Computed values

V_O near the SiO<sub>2</sub>/polar-face 4H-SiC interface (model 3), 5.2 Å into the amorphous SiO2 from interface 2, the C face, (000-1), of 4H-SiC against SiO2, at a site bonded to 2 Si | DFT-HSE06 (remark: one site in one model; a metastable level; not converged with the cell's size; this method missed its lab check) | thermodynamic charge-state transition energy (+2/+1) measured from the valence band top of 4H-SiC: 1.12 eV | +2/+1 transition level below the CBM of 4H-SiC: 2.01 eV | +2/+1 trap level above the valence band edge of amorphous SiO<sub>2</sub>: 3.62 eV | E<sub>c</sub> − E(+2/+1), amorphous SiO<sub>2</sub>: 3.86 eV